{"formula": "AgCuIn2Se4", "sg": "I-42m", "case": "S substituting for Se, 1 in 16", "xc": "PET-OMat-S (machine-learned potential)", "substitutional energy [eV]": -0.04}
{"formula": "CaPd2Au4", "sg": "I4/mmm", "case": "Zn substituting for Au, 1 in 16", "xc": "PBEsol", "substitutional energy [eV]": -0.38}
{"formula": "monoclinic PtY₂Zn₅", "sg": "P2₁/m", "case": "substitutional Ga on the Zn site (9-fold site), 1 in every 20 substituted", "xc": "HSE06", "substitutional energy [eV]": -0.49}
{"formula": "hexagonal AsCs₃", "sg": "P6₃cm", "case": "substitutional Sn on the As site, 1 in every 6 substituted", "xc": "LDA", "remark": "doubtful: it includes the strain energy of another functional's geometry", "substitutional energy [eV]": 1.38}
{"formula": "orthorhombic BaNb₂O₆", "sg": "Pbam", "case": "substitutional Re on the Nb site, 1 in every 8 substituted", "xc": "LDA", "remark": "doubtful: it includes the strain energy of another functional's geometry", "substitutional energy [eV]": 5.07}
{"formula": "tetragonal As₅BGa₂In₂", "sg": "I4̄m2", "case": "substitutional Si on the B site, 1 in every 5 substituted", "xc": "r²SCAN", "remark": "doubtful", "substitutional energy [eV]": -1.40}
{"formula": "triclinic GeSe₃Tl₂", "sg": "P1̄", "case": "substitutional vanadium on the Ge site, 1 in every 6 substituted", "xc": "r2SCAN+rVV10", "remark": "doubtful: it includes the strain energy of another functional's geometry", "substitutional energy [eV]": -1.17}
{"formula": "Ti10Ga3As3", "sg": "P-62m", "case": "V substituting for Ti (next to 2 As, 3 Ga and 10 Ti), 1 in 20", "xc": "r²SCAN", "substitutional energy [eV]": 0.78}